We ran DFT (PBEsol) on BaSrInGaAl2 (Imm2) and found that its density of states N(E) averaged over approximately E$_F$ ± 0.4 eV is 0.366 states/eV per atom, its arithmetic mean of the Voigt and Reuss shear moduli is 23.65 GPa, its VRH-averaged elastic modulus E is 57.93 GPa, its largest normal-mode wavenumber at the simulation cell's Brillouin-zone center is 254.3 cm^-1, its formation energy referenced to the P4mm phases of BaSrGa$_2$Al$_2$ and BaSrIn$_2$Al$_2$ is 6.866 meV per atom and its VRH Poisson's ratio is 0.225. When Hf3TaSe6Te2 (P2/m) is calculated with DFT-LDA, the density of states N(E) averaged over approximately E$_F$ ± 0.4 eV is 0.312 states/eV per atom. We ran DFT-LDA on L12 CrPd$_3$ (-1.5% uniaxial deformation along [001], cell otherwise fixed) and found that its density of states N(E) averaged over approximately E$_F$ ± 0.4 eV is 1.198 states/eV per atom and its maximum local spin moment is 2.814 Bohr magnetons. We ran r2SCAN meta-GGA on tetragonal MnCu (P4/mmm) (remark: doubtful: it relaxed to a cell whose proportions differ from the given one's by over 8%) and found that its density of states N(E) averaged over approximately E$_F$ ± 0.4 eV is 0.409 states/eV per atom, its largest normal-mode wavenumber at the simulation cell's Brillouin-zone center is 250.3 cm^-1 and its maximum local spin moment is 3.925 Bohr magnetons. When monoclinic TaPt$_2$Se$_2$S$_3$Te (Cm) is calculated with rVV10, the density of states N(E) averaged over approximately E$_F$ ± 0.4 eV is 0.328 states/eV per atom, the arithmetic mean of the Voigt and Reuss shear moduli is 24.55 GPa, the VRH-averaged elastic modulus E is 61.89 GPa, the largest normal-mode wavenumber at the simulation cell's Brillouin-zone center is 358.7 cm^-1, the formation energy referenced to the Cm phases of TaPt$_2$Se$_5$Te and TaPt$_2$S$_5$Te is -31.20 meV per atom and the VRH Poisson's ratio is 0.260. We ran DFT (PBEsol) on In4BNP4 (Cm) and found that its density of states N(E) averaged over approximately E$_F$ ± 0.4 eV is 0.060 states/eV per atom. We ran AM05 on Ag3Cd2BiO6 (C2/m) (-2% biaxial strain in the (010) plane) and found that its density of states N(E) averaged over approximately E$_F$ ± 0.4 eV is 0.225 states/eV per atom. When orthorhombic Ba$_2$MgInZn$_2$Ga$_4$ (C222) is calculated with r2SCAN+D3(BJ), the density of states N(E) averaged over approximately E$_F$ ± 0.4 eV is 0.366 states/eV per atom and the formation energy referenced to the I-4m2 phases of BaMgZnGa$_2$ and BaInZnGa$_2$ is -12.21 meV per atom. We ran DFT-LDA on monoclinic La$_2$AlNiO$_6$ (C2/m) and found that its density of states N(E) averaged over approximately E$_F$ ± 0.4 eV is 0.171 states/eV per atom, its spin polarization near E$_F$ is 56.16 % and its maximum local spin moment is 0.708 Bohr magnetons. We ran HSE06 hybrid DFT on orthorhombic TiNiB$_4$ (Cmmm) and found that its density of states N(E) averaged over approximately E$_F$ ± 0.4 eV is 0.203 states/eV per atom. We ran TM on rhombohedral C$_5$Bi$_4$ (R3c) and found that its density of states N(E) averaged over approximately E$_F$ ± 0.4 eV is 0.236 states/eV per atom. We ran MS2 on hexagonal AgMgZn$_4$ (P-6) and found that its density of states N(E) averaged over approximately E$_F$ ± 0.4 eV is 0.220 states/eV per atom. When tetragonal HfTi$_3$Zn$_4$ (I4/mmm) is calculated with HSE06 hybrid DFT, the density of states N(E) averaged over approximately E$_F$ ± 0.4 eV is 0.625 states/eV per atom and the largest normal-mode wavenumber at the simulation cell's Brillouin-zone center is 286.6 cm^-1. When monoclinic Pd$_3$Ag (C2/m) is calculated with HSEsol, the density of states N(E) averaged over approximately E$_F$ ± 0.4 eV is 0.841 states/eV per atom. We ran HISS on Zr4AuIn (P2/m) and found that its density of states N(E) averaged over approximately E$_F$ ± 0.4 eV is 0.624 states/eV per atom. We ran HISS on orthorhombic Mg$_5$ScPd$_3$Zn$_3$ (Imm2) and found that its density of states N(E) averaged over approximately E$_F$ ± 0.4 eV is 0.309 states/eV per atom. We ran DFT (PBEsol) on tetragonal Co$_3$NiGa$_4$Ge$_4$ (I-42m) (remark: not the ground state) and found that its density of states N(E) averaged over approximately E$_F$ ± 0.4 eV is 0.513 states/eV per atom, its spin polarization near E$_F$ is -1.51 %, its arithmetic mean of the Voigt and Reuss shear moduli is 68.88 GPa, its VRH-averaged elastic modulus E is 176.0 GPa, its largest normal-mode wavenumber at the simulation cell's Brillouin-zone center is 275.1 cm^-1 and its maximum local spin moment is 0.546 Bohr magnetons. We ran r2SCAN meta-GGA on tetragonal LaRu$_2$Si$_2$N (I4/mmm) and found that its density of states N(E) averaged over approximately E$_F$ ± 0.4 eV is 0.322 states/eV per atom. We ran r2SCAN meta-GGA on orthorhombic TiV$_2$Co$_6$Sn$_3$ (Immm) (at 4 GPa) and found that its density of states N(E) averaged over approximately E$_F$ ± 0.4 eV is 0.410 states/eV per atom, its spin polarization near E$_F$ is 96.82 % and its maximum local spin moment is 1.210 Bohr magnetons. We ran rev-vdW-DF2 on orthorhombic SrCaAl$_4$Pt$_2$Pb$_2$ (Amm2) and found that its density of states N(E) averaged over approximately E$_F$ ± 0.4 eV is 0.366 states/eV per atom and its formation energy referenced to the I4mm phases of SrAl$_2$PtPb and CaAl$_2$PtPb is 5.311 meV per atom. We ran DFT (PBEsol) on orthorhombic NbTa$_5$ (Cmmm) and found that its density of states N(E) averaged over approximately E$_F$ ± 0.4 eV is 1.340 states/eV per atom. We ran MS1 on trigonal HfSi$_5$C$_4$Ge$_2$ (P3m1) and found that its density of states N(E) averaged over approximately E$_F$ ± 0.4 eV is 0.204 states/eV per atom. We ran HSE06 hybrid DFT on monoclinic Nb$_6$C$_2$ON$_3$ (Cm) (+2.4% biaxial (001) strain at constant perpendicular cell length) and found that its density of states N(E) averaged over approximately E$_F$ ± 0.4 eV is 0.120 states/eV per atom, its ΔE vs. the undeformed cell is 27.70 meV per atom and its ⟨σ$_∥$⟩ (tension positive) is 15.27 GPa. We ran r2SCAN meta-GGA on TiMo3 (Immm) and found that its density of states N(E) averaged over approximately E$_F$ ± 0.4 eV is 0.663 states/eV per atom.